rev-vdW-DF2 predicts that an ordered monolayer of the carboxylic acid C3H6O2 (R-COOH → RCOO* + H*, R = ethyl, H* on a surface anion) on pristine (110) surface of rutile SnO₂ (areal density 2.33 nm⁻², 1-molecule supercell) (remark: this kind of calculation missed its lab check; sensitive to the slab's thickness) has a d_SAM (top uncoated-surface atom to top adsorbate atom, excl. H) of 3.2 Å.
r2SCAN+rVV10 gives the band of the bend of OH bonded to Hf and Si (mixed with the Hf-O stretch of OH bonded to Hf; the lower in wavenumber of 2 such; one mode per cell) at the reacting site after the step O-Hf(C5H5)(OH)2* + H2O → O-Hf(OH)3* + CpH (earlier: HfCp(NMe2)3 binds at O-H and loses NMe2 as HNMe2, then H2O replaces the grafted group's NMe2 with OH, releasing HNMe2 (twice)) on α-cristobalite SiO₂(101) with a single-silanol density of 4.9 nm⁻² (cell area 1.6 nm²) (remark: such values missed their lab check in r2SCAN+rVV10; the product may have lower forms; less sure, as it couples to atoms that were held) a harmonic normal-mode frequency of 603 cm^-1 and a harmonic band position after H → D exchange of 453 cm^-1.
HSE06 + transition-state theory with a kT/h prefactor gives dangling bond on a silicon atom with two Si and one O nearest neighbors, in the vicinity of the HfO₂/Si(001) interface (0.6 Å into the Si from interface 2, the lower (001) face of Si against HfO2, total charge 0, reaction: Si-H → bare Si + H on a nearby anion) (remark: one path at one site in one model; this method missed its lab check) a log10 k_f (k_f in s⁻¹, ZPE-corrected) at 125 °C of -6.1 and a log10 k_f (k_f in s⁻¹, ZPE-corrected) at 400 °C of 1.9.
rev-vdW-DF2 predicts that the reaction N2H4* → 2 NH2* on Rh(111) precovered with 1.3 hfac per nm² (1.57 nm² cell, hfac: hexafluoroacetylacetonate) (remark: this method missed its lab check on clean surfaces' barriers; any barrier to entering the layer is left out) has an E_TS relative to the gas-phase reactant of -1.54 eV.